[SevenNet-l3i5 (machine-learned potential)] InN5Sc2Y2 (R3m), Hg atom occupying an In lattice site (Hg_In), 1 in every 4 substituted: substitution energy = 2.42 eV
[r2SCAN] N3TaTiW (P3m1), O atom occupying a N lattice site (O_N) (next to 3 Ta and 3 W), 1 in every 12 substituted: substitution energy = -0.06 eV